1. Y2Te2S [Ibam, No. 72], at 600 kelvin: r2SCAN+rVV10 phonon frequency below which 50% of the heat is carried for a grain size of 100 nm 66 cm^-1, phonon frequency below which 90% of the heat is carried for a grain size of 100 nm 249 cm^-1
2. Sc5YN6 [C2/m, No. 12], hole carriers: HSE06 + SOC (S²σ/τ)_max at T = 300 K 9.3 ×10¹⁰ W/(m K² s), (S²σ/τ)_max at T = 600 K 27 ×10¹⁰ W/(m K² s), (S²σ/τ)_max at T = 900 K 50 ×10¹⁰ W/(m K² s)
3. CaLa4Te5 [I4/mmm]: r2SCAN intrinsic resistivity at 300 K 40.0 μΩ-cm
4. Ag2Zn(CO3)2 [R-3]: r2SCAN avg. on-site spring constant k of Ag 58 N/m, avg. on-site spring constant k of Zn 123 N/m, avg. on-site spring constant k of C 837 N/m, avg. on-site spring constant k of O 371 N/m